Calculated properties

[PBE0-D3(BJ)/SMD//B3LYP-D4] the aqueous oxidation of the Ge-Ge bond of Ge(OGeH3)3-GeH3 (a cluster model of germanium under its native oxide) by HO2⁻, 3 further explicit waters, etchant at 1 mol/L, an alternative to the lowest path found, multistep oxidation (remark: this method missed its lab check; rough, as a constrained structure stands in for a saddle; ωB97M-V's barriers for Ge and SiGe are far above those from measured etch rates): Gibbs free energy barrier at 25 °C (largest rise from the reactants or any preceding minimum) = 78.7 kJ/mol
[HSE06-D3(BJ)//r2SCAN+rVV10 with a CCSD(T) cluster correction] α-cristobalite SiO2(101) surface with 4.9 single silanol groups/nm², reaction O-Si(SiCl3)Cl2* + N2H4 → O-Si(SiCl3)Cl(NHNH2)* + HCl (co-reactant's ligand exchange; following O-H* + Si2Cl6 → O-Si(SiCl3)Cl2* + HCl; the grafted Si is bonded to one O of the surface; SiCl3 = trichlorosilyl), 1.63 nm² surface cell (remark: not checked against measurements): adsorption energy E_ads of the reactant (negative = exothermic) = -0.97 eV, ΔE_rxn (separated reactants → separated products) = 0.01 eV, reaction energy from isolated reactants to adsorbed products (before desorption) = -0.24 eV, energy required to desorb the gaseous product = 0.25 eV
[transition-state theory on rev-vdW-DF2//r2SCAN+rVV10] GaP(110) (clean surface), reaction H2Se(g) → SeH* + H* (dissociative adsorption; SeH goes to the Ga atom and H to the P atom) at two bonded surface atoms (bare Ga and bare P), 1.25 nm² surface cell (remark: r2SCAN+rVV10 missed its lab check on barriers): base-10 logarithm of the forward reaction rate (s⁻¹ per vacant site) for the gaseous reactant at 1 Torr and 400 °C = 4.2, base-10 logarithm of the forward reaction rate (s⁻¹ per vacant site) for the gaseous reactant at 1 Torr and 550 °C = 3.9, base-10 logarithm of the forward reaction rate (s⁻¹ per vacant site) for the gaseous reactant at 1 Torr and 700 °C = 3.7, log10 k for the surface reaction of the adsorbed reactant (k in s⁻¹, 400 °C) = 8.6, log10 k for the surface reaction of the adsorbed reactant (k in s⁻¹, 550 °C) = 9.5, log10 k for the surface reaction of the adsorbed reactant (k in s⁻¹, 700 °C) = 10.1
[LDA + Kubo-Greenwood on PBEsol geometries] amorphous Ru72Al18N10, melt-quenched, atoms at rest (remark: the same calculation in r2SCAN missed its lab check on glasses; a learned potential made the glass): residual electrical resistivity ρ_res = 131 μΩ·cm
[RPBE] a single Rh adatom at a close-packed step of Nb(110) (remark: the slab's magnetism may be an artefact): total-energy difference, adatom at the base of the step minus adatom on the terrace = -0.483 eV
[HSE06 ΔSCF on r2SCAN geometries] hexagonal lanthanum oxide (space group P-3m1, No. 164), Y_La-Va_O associate, charge 0, on the O site with 6 La at 2.73 Å, atom: Y with 6 O at 2.22 to 2.80 Å, part of the defect (remark: such values missed their lab check, which had only other elements): Y 3d core-level shift with respect to Y_La in the 0 charge state = -0.59 eV
[a mean-field microkinetic model on rev-vdW-DF2 (worse than guessing on published processes)] ALD cycle of Ni(CH2CHCH2)Cp then N2O depositing Ni thermally on Ni(111), doses: 10 Pa for 2 s then 100 Pa for 10 s, with 5 s purges (remark: this model missed its lab check; may miss an oxide, with no Hubbard U; the model has no sink for the precursor's carbon, so any that stays limits growth; no sign that the precursor is stable; rests on which adsorbates are assumed to crowd each other; the precursor may go on decomposing, so the real window may end far lower; the film may be impure): ALD process window, max. temperature (50–400 °C scanned) = 400 °C
[HISS] C on O's site with added H near the interface of amorphous Al2O3 on amorphous InGaZnO4, 6.3 Å into the amorphous InGaZnO4 from interface 2 (remark: one site in one model; one charge is only metastable; the glass itself may hold the carrier; the passivant doesn't stay bonded at the defect; the defect moves or rebonds away from this site; includes a wider rearrangement of the stack; an unsure charge correction; its depth differs with its charge; the same calculation in HSE06 missed its lab check): (+7/+1) charge transition level above the VBM of amorphous InGaZnO4 = 4.08 eV
[HSE06 on r2SCAN geometries] lithium tantalate (space group R3c, No. 161), cleavage along the (10-11) plane, LiNbO3-type, stepped cleavage surface, 5.47 × 9.09 Å in-plane cell at an inter-axis angle of 86° (remark: not checked against measurements; may depend on the slab's thickness; the slab may have begun to change phase, so it may depend on the thickness): relaxed work of separation W_sep for the lowest-energy structure found with r2SCAN (both surfaces combined) = 2.48 J/m2
[r²SCAN] YAG (Y3Al5O12) (space group Ia-3d), interstitial Fe: QTAIM charge of the Fe atom with the defect in the +3 charge state = 1.71 e, QTAIM charge of the Fe atom with the defect in the +2 charge state = 1.27 e, QTAIM charge of the Fe atom with the defect in the +1 charge state = 0.74 e, QTAIM charge of the Fe atom with the defect in the 0 charge state = 0.52 e, QTAIM charge of the Fe atom with the defect in the -1 charge state = -0.22 e
[r2SCAN+rVV10 on r2SCAN geometries] ruthenium (space group P6_3/mmc, No. 194), cleavage fracture on a (0001) plane decorated with Ta_Ru substitutional defects, Ta areal density 3.95 nm⁻², i.e. 1 per 4 in-plane primitive cells, uncharged cell, interlayer spacing 2.13 Å at the cut (remark: not checked against measurements): change in the work of rigid separation from the pure host value, per tantalum atom = -0.05 eV, maximum traction under rigid separation (estimated at the r2SCAN peak-traction opening) = 41.4 GPa, relative change in cohesive strength vs. the pure crystal (estimated at the r2SCAN peak-stress separation) = -1.4 %
[r²SCAN] silver (space group Fm-3m, No. 225), Ru diffusion via vacancies, substituting for Ag, as a complex with a vacant Ag site (remark: not checked against measurements): migration barrier in all three dimensions = 1.08 eV, maximum saddle-point energy of the dopant-moving jumps, with the lowest dopant–vacancy pair as zero = 1.08 eV, solute–vacancy binding energy (positive = attractive) = 0.01 eV
[LAK on r2SCAN geometries] amorphous ternary oxide containing indium and zinc in a mole ratio of 2 to 1, O atom (bonded to 3 In and 1 Zn at 2.11 to 2.27 Å), pristine, quenched model 5 (remark: such values missed their lab check; a learned potential made the glass): C_Q (e²qQ/h) of ¹⁷O = 3.10 MHz
[r2SCAN+rVV10] a-InGaZnO4 (6.9 OH/nm²), band of the rock of SiH2 bonded to two O (mixed with the skeletal bend at SiH2 bonded to two O; one mode per cell) at the reacting site after the step O-SiH3* + H2O → O-SiH2(OH)* + H2 (earlier: SiH3(NiPr2) binds at O-H and loses NiPr2 as HNiPr2), 1.2 nm² supercell (remark: such values missed their lab check in r2SCAN+rVV10; one small patch, and a learned potential made the glass; the product may have lower forms): wave number (harmonic) = 739 cm^-1, harmonic frequency ω of the deuterated analog (D for H) = 610 cm^-1
[r2SCAN+rVV10 on r2SCAN geometries] extra Rh atom in OSG (SiCOH) with a CH3:Si ratio of 1:3, EF halfway between the valence and conduction band edges (remark: not checked against measurements; the glass is a bond-switching model): most stable charge state = 0.00 e
[HSE] H_i near the HfO2/SiO2/Si0.75Ge0.25(001) interface (Si0.75Ge0.25 strained to Si), 0.3 Å into the amorphous SiO2 from interface 4, the lower (001) face of Si0.75Ge0.25 against SiO2, bonded to 1 O at charge +1, bonded to 1 Si at charge -1 (remark: one site in one model; one charge is only metastable; its rebonding leaves an atom further out short of a bond; its depth differs with its charge; this method missed its lab check): Fermi level position above the Si0.75Ge0.25 VBM where the stable charge state changes between +1 and 0 = 1.00 eV, (+1/0) charge transition level below the CBM of Si0.75Ge0.25 = -0.09 eV, (+1/0) charge transition level above the VBM of amorphous HfO2 = 4.50 eV, conduction band minimum of amorphous HfO2 minus the (+1/0) charge transition level = 1.05 eV, (+1/0) charge transition level above the VBM of amorphous SiO2 = 5.08 eV, conduction band minimum of amorphous SiO2 minus the (+1/0) charge transition level = 2.40 eV